compound & case & theory & remark & shortest O(adsorbate)-Ta(surface) bond length [angstrom] \\
\hline
MeOH adsorbed on bare cubic TaN(100), distorted & intact molecule, surface coverage 0.65 nm^-2 & rev-vdW-DF2 & the thin slab distorts; the surface is metastable, as it has a lower form & 2.25 \\
H₂O adsorbed on the bare (110) facet of Ta & intact molecule, surface coverage 0.81 nm^-2 & vdW-DF2 & at best metastable, as a reacted form is lower in r2SCAN+rVV10 & 2.56 \\